Within PBEsol ΔSCF on r2SCAN+rVV10 geometries, a surface N atom (bonded to 2 Si, and to Si of the adsorbate; 0.3 Å below the adsorbate-free surface's top heavy atom) beside reacted Si2Cl6 (split into Cl4Si2 (on N and Si) and 2 × Cl (on Si)) on bare (0001) face of beta-Si3N4 (surface coverage 0.67 nm⁻²) (remark: its lab check passed, but had no case like this; the surface is metastable, as it has a lower form; other products may be lower) is found to have a N 1s binding energy (referenced to the vacuum level of the adsorbate-free surface, calibrated to one measured line) of 403.24 eV and a N 1s binding energy shift relative to the substrate peak of 0.43 eV.